{"formula": "low-density amorphous InGaZnO4 (5.53 g/cm³)", "case": "O atom (bonded to 1 In, 1 Ga and 2 Zn at 1.93 to 2.24 Å), melt-quench model no. 3, without defects", "xc": "LAK on r²SCAN geometries", "remark": "such values missed their lab check; a learned potential made the glass", "quadrupole coupling C_Q of ¹⁷O [MHz]": -2.55}
{"formula": "amorphous Ga2O3", "case": "O atom (bonded to 3 Ga; 3.63 Å from the defect) at interstitial H (charge +1; as a hydroxyl; nearest metals Ga at 2.3 Å, Ga at 2.4 Å, Ga at 2.4 Å, Ga at 2.8 Å and Ga at 3.0 Å)", "xc": "LAK on r²SCAN geometries", "remark": "such values missed their lab check; a learned potential made the glass", "quadrupole coupling C_Q of ¹⁷O [MHz]": -5.39}